Calculated properties

When Cd_In in In1 Rh7 [Fm-3m, #225] (1 out of 4) is calculated with HISS, the N(E) within ~0.4 eV of EF is 0.624 states/eV per atom.

We ran PET-OMAD-S (machine-learned potential) on ordered Mg0.5Cd0.25Hg0.25Te [P3m1, #156] and found that its volume is 33.9 Å³ per atom.

We ran r2SCAN+SOC on Al_As in As1 Sn2 Te1 [R3m, #160] (1 out of 7) and found that its N(E) within ~0.4 eV of EF is 0.399 states/eV per atom.

We ran HSE on a Co1 Ni3(11-20) slab [R-3m, #166] (3.7 Å thick layer) and found that its calculated band gap is 0.00 eV.

When Cr1 In1 Mo4 V6 [Imm2, #44] is calculated with HSE, the calculated band gap is 0.00 eV.

When Ta_Ti in layered perovskite Sr2TiO4 (1 out of 9) is calculated with GAM (remark: doubtful: it includes the strain energy of another functional's geometry), the ΔE_sub is 0.75 eV.

When Co1 F8 Mg3 [C2/m, #12] is calculated with GGA-PBEsol, the net magnetic moment μ is 0.25 μ_B/atom.

When a Nb1 P1 Sc1(110) slab [Pnma, #62] (9.4 Å thick layer) is calculated with optPBE-vdW (remark: doubtful: it includes the strain energy of another functional's geometry), the surface energy per unit area is 2.00 J/m2.